DFT results

PtZr<sub>3</sub> (#223) by EAM (force field) → lowest zone-centre optic mode frequency (negative when imaginary) 51.60 cm^-1
BaZrO<sub>3</sub> (barium zirconate) (#148) by r²SCAN → lowest zone-centre optic mode frequency (negative when imaginary) 104.4 cm^-1, average electronic part of the relative permittivity 3.923, orientationally averaged refractive index in the long-wavelength limit 1.981, n<sub>e</sub> − n<sub>o</sub> -0.077 [experiment: BaZrO3 (Pm-3m): electronic permittivity = 4]
MoPt2-type Pt<sub>2</sub>V, (010) biaxial strain, ε = -2.25% by PET-OMAD-S (machine-learned potential) → lowest zone-centre optic mode frequency (negative when imaginary) 110.7 cm^-1
Ni2SnSb (R-3m) by r²SCAN (remark: doubtful: it relaxed to a cell whose proportions differ from the given one's by over 8%) → lowest zone-centre optic mode frequency (negative when imaginary) 120.1 cm^-1
MoW<sub>2</sub>GeC<sub>4</sub> (#156) by HSE → lowest zone-centre optic mode frequency (negative when imaginary) 48.98 cm^-1
RhTaNb<sub>2</sub> (#123) by GGA-PBEsol → lowest zone-centre optic mode frequency (negative when imaginary) 116.7 cm^-1
Hg₃AsClI₂ (Pm) by PBEsol+SOC → lowest zone-centre optic mode frequency (negative when imaginary) 19.76 cm^-1
InB<sub>3</sub>P<sub>2</sub>As<sub>2</sub> (#8) by GGA-PBEsol → lowest zone-centre optic mode frequency (negative when imaginary) 56.48 cm^-1
BN (boron nitride) (#42), +5.4% [001]/[010] shear strain by r2SCAN+rVV10 → lowest zone-centre optic mode frequency (negative when imaginary) 767.5 cm^-1
SnCu<sub>2</sub>MgTe<sub>4</sub> (#121) by PET-OMat-S (machine-learned potential) → lowest zone-centre optic mode frequency (negative when imaginary) 43.21 cm^-1
Al<sub>2</sub>CO (aluminum monoxycarbide) (#122) by GGA-PBEsol → lowest zone-centre optic mode frequency (negative when imaginary) 264.6 cm^-1, average electronic part of the relative permittivity 5.718, orientationally averaged refractive index in the long-wavelength limit 2.391, n<sub>e</sub> − n<sub>o</sub> -0.041 [experiment: Al2CO (hexagonal, P63mc): refractive index = 2.16 (at 589 nm, along c)]
Cd<sub>4</sub>MgS<sub>2</sub>Se<sub>3</sub> (#160) by PET-OMat-S (machine-learned potential) → lowest zone-centre optic mode frequency (negative when imaginary) 25.82 cm^-1, directionally averaged lattice thermal conductivity κ<sub>L</sub> at room temperature 5.833 W/(m K), κ<sub>L</sub> perpendicular to c at room temperature 6.297 W/(m K), average lattice thermal conductivity of the isotopically pure crystal at room temperature 5.956 W/(m K)
Zn<sub>2</sub>MgSrF<sub>8</sub> (#65) by r²SCAN → lowest zone-centre optic mode frequency (negative when imaginary) -35.90 cm^-1, average electronic part of the relative permittivity 2.194, orientationally averaged refractive index in the long-wavelength limit 1.481
NiGe (nickel germanide) (#129), (110) biaxial strain, ε = -3% by GGA-PBEsol → lowest zone-centre optic mode frequency (negative when imaginary) 115.5 cm^-1
BaSbO<sub>3</sub> (#12), at the lattice parameters of BaBiO<sub>3</sub> by GGA-PBEsol → lowest zone-centre optic mode frequency (negative when imaginary) 33.98 cm^-1
WTi<sub>2</sub>Si<sub>2</sub> (#127) by GGA-PBEsol → lowest zone-centre optic mode frequency (negative when imaginary) 92.05 cm^-1, phonon-limited basal-plane resistivity at room temperature 30.15 uOhm cm, c-axis resistivity due to electron-phonon scattering at room temperature 33.39 uOhm cm, dimensionless electron–phonon coupling λ<sub>el</sub>-ph 0.246, electron mean free path at room temperature 8.120 nm
TiO2 (C2/m) by r²SCAN → lowest zone-centre optic mode frequency (negative when imaginary) 139.3 cm^-1, average electronic part of the relative permittivity 5.615, orientationally averaged refractive index in the long-wavelength limit 2.370 [experiment: TiO2 (phase not stated): refractive index = 2.71 (polymorph); TiO2 (rutile, P42/mnm): electronic permittivity = 7.37 (weighted mean over directions)]
HfZrSe2Te2 (P-3m1), -1% biaxial strain in the (0001) plane by rVV10 → lowest zone-centre optic mode frequency (negative when imaginary) 22.22 cm^-1
ScYN<sub>2</sub> (#59) by r²SCAN → lowest zone-centre optic mode frequency (negative when imaginary) 138.8 cm^-1
SnGe<sub>4</sub>SSe<sub>4</sub> (#160), uniaxially strained by -2% along [0001] by GGA-PBEsol (remark: doubtful: it relaxed to a cell whose proportions differ from the given one's by over 8%) → lowest zone-centre optic mode frequency (negative when imaginary) 44.27 cm^-1
BaTa<sub>2</sub>O<sub>6</sub> (barium metatantalate) (#123), at the lattice parameters of SrTa<sub>2</sub>O<sub>6</sub> by HSE → lowest zone-centre optic mode frequency (negative when imaginary) 68.64 cm^-1
GeRu2O6 (P-31m) by GAM → lowest zone-centre optic mode frequency (negative when imaginary) 153.9 cm^-1
Sn5SSe4 (C2/m) by GGA-PBEsol → lowest zone-centre optic mode frequency (negative when imaginary) 28.22 cm^-1
Hg<sub>2</sub>Ge<sub>2</sub>N<sub>3</sub>As (#5) by GGA-PBEsol → lowest zone-centre optic mode frequency (negative when imaginary) 38.57 cm^-1
NiNbTi<sub>2</sub> (#123) by HSE → lowest zone-centre optic mode frequency (negative when imaginary) 136.3 cm^-1
chalcostibite copper antimony disulfide, uniaxially strained by +2.4% along [100] by PET-OMat-S (machine-learned potential) → lowest zone-centre optic mode frequency (negative when imaginary) 39.75 cm^-1
Ag<sub>3</sub>ZnPt<sub>4</sub>La<sub>2</sub> (#21), (100) biaxial strain, ε = -2% by SevenNet-l3i5 (machine-learned potential) → lowest zone-centre optic mode frequency (negative when imaginary) 20.87 cm^-1
Ga<sub>5</sub>PAs<sub>3</sub>Sb (#44) by DFT-LDA → lowest zone-centre optic mode frequency (negative when imaginary) 47.64 cm^-1
SnPbS<sub>2</sub> (#166), (0001) biaxial strain, ε = +0.5% by GGA-PBEsol → lowest zone-centre optic mode frequency (negative when imaginary) 38.98 cm^-1
Ti<sub>2</sub>BiLiO<sub>6</sub> (#99) by MACE-MPA-0+D3(BJ) (machine-learned potential) → lowest zone-centre optic mode frequency (negative when imaginary) 59.54 cm^-1
TaB (Cmcm), -0.75% uniaxial strain along [001] by CHGNet 0.3.0 (machine-learned potential) → lowest zone-centre optic mode frequency (negative when imaginary) 91.49 cm^-1
Al<sub>2</sub>BeTe<sub>4</sub> (#82) by PET-OMat-S (machine-learned potential) → lowest zone-centre optic mode frequency (negative when imaginary) 70.54 cm^-1, directionally averaged lattice thermal conductivity κ<sub>L</sub> at room temperature 7.968 W/(m K), κ<sub>L</sub> perpendicular to c at room temperature 8.100 W/(m K), lattice thermal conductivity parallel to c (300 K) 7.702 W/(m K), average lattice thermal conductivity of the isotopically pure crystal at room temperature 8.563 W/(m K)